Computed values

| compound | symmetry | case | theory | ħω_max [meV] |
|---|---|---|---|---|
| Dy4NiGa12 | Im-3m | - | r²SCAN | 26 |
| YRhAl | Pnma | - | r²SCAN | 37 |
| ordered Mg0.125Cd0.875Te | F-43m | conduction electrons | PBEsol on HSE06 bands+SOC | 31 |
| InTi3Se6 | R-3 | - | r²SCAN | 41 |
| Ti3TaAl2C2 | P3m1 | - | PBEsol+SOC | 88 |
| Nb2Sn | I4/mmm | - | PBEsol+SOC | 30 |
| TbRu2Si2 | I4/mmm | - | r²SCAN | 50 |
| B1 ScAs | - | - | r²SCAN | 36 |
| Ti4GaN2 | Cmcm | - | r²SCAN | 71 |
| Ti3NbN4 | Pm-3m | - | r²SCAN | 80 |
| BaAu5 | P6/mmm | - | r²SCAN | 21 |
| ordered ScAs0.25P0.75 | Cmmm | - | r²SCAN | 45 |
| LaAu2Si2 | I4/mmm | - | r²SCAN | 51 |
| AuSn | Pnma | - | PBEsol+SOC | 19 |
| La2NiPt3Si4 | P-4m2 | - | PBEsol+SOC | 43 |
| Y5GaSe4 | I4/m | - | r²SCAN | 26 |
| Sr2Pd4ZnSi3 | P-4m2 | - | r²SCAN | 37 |
| ordered AlSb0.25As0.75 | P-43m | free holes | PBEsol on HSE06 bands+SOC | 48 |
| marcasite-type RuN2 | - | - | r²SCAN | 130 |
| Y8C3O | R-3m | - | r²SCAN | 63 |
| Ca2Pt3CuSi4 | P-4m2 | - | r²SCAN | 44 |
| Ca2PdPt2 | Immm | - | r²SCAN | 30 |
| Nb8Ge | Fmmm | - | r²SCAN | 29 |
| CaNi2P2 | I4/mmm | - | r²SCAN | 46 |